First-principles data

| Crystal | Symmetry | Case | Method | Workfunction [eV] |
|---|---|---|---|---|
| (101) Ti3GaN surface | P4/mbm, tetragonal | 13.5 Å thick film | r2SCAN+SOC | 3.33 |
| (010) LaN2 surface | C2/c, monoclinic | 4.1 Å thick film | r2SCAN+SOC | 2.24 |